DFT results

- WPd12Al3 in P4/mmm: r2SCAN meta-GGA ⟨ε2^inter⟩ (800–2500 nm) 46
- Ba3SiBr2 in C2/m: r²SCAN+rVV10 heat of formation -1.53 eV per atom
- CaPdO3 in P6322: r2SCAN meta-GGA occupation n_4d per Pd atom 7.9, mean energy of the filled palladium 4d states measured from the valence band edge -3.86 eV, occupation n_2p per O atom 5.0, mean energy of the filled oxygen 2p states measured from the valence band edge -2.66 eV
- CoPd2Te6 in C2/m: r²SCAN+rVV10 modulus of the palladium nuclear quadrupole coupling e²Qq/h 36.5 MHz, highest nuclear quadrupole resonance frequency of palladium 10.8 MHz
- Zr4Cu in I4/m: r2SCAN meta-GGA modulus of the copper nuclear quadrupole coupling e²Qq/h 11.2 MHz, highest nuclear quadrupole resonance frequency of copper 5.59 MHz
- NaCrZr2F11 in C2/m: r²SCAN+U calculated bandgap 1.81 eV
- LaAuAs in P3m1: r2SCAN meta-GGA electronic density of states N(EF) with SO coupling 0.50 per eV per atom
- BaGdNiFeO5 in P4mm: r²SCAN+U average QTAIM charge of Ba 1.56 e, average QTAIM charge of Gd 2.16 e, average QTAIM charge of Ni 1.23 e, average QTAIM charge of Fe 1.78 e, average QTAIM charge of O -1.35 e
- Sn4SbTeSe2 in P2/m: r²SCAN+rVV10 (remark: metallic, and in good metals electrons carry most of the heat) Pugh's ductility index (B/G) 2.27, longitudinal speed of sound 3.64 km/s, S-wave velocity VS 1.92 km/s, average sound velocity 2.15 km/s, Debye temperature 210 K, minimum lattice thermal conductivity 0.45 W/(m K)
- KRa2Cr2F11 in I4/mmm: r²SCAN+U electron mass m* in the basal (ab) plane 8.1 m0, electron effective mass me* along the c direction 3.6 m0
- Pd7GeAs2 in I4/mmm: r2SCAN meta-GGA reflectance at a wavelength of 450 nm 51 %, reflectance at a wavelength of 550 nm 60 %, reflectance at a wavelength of 633 nm 63 %, reflectance at a wavelength of 650 nm 63 %
- PuICl6 in C2/m: r²SCAN+rVV10 magnitude of the Pu spin magnetic moment with spin-orbit coupling 3.04 μ_B